Calculated properties

[ωB97M(2)//PBE0-D3(BJ)] gas-phase reaction TaO(OiPr)3 → TaO(OH)(OiPr)2 + propene (remark: not checked against measurements): activation enthalpy at 298 K (one step) = 241.7 kJ/mol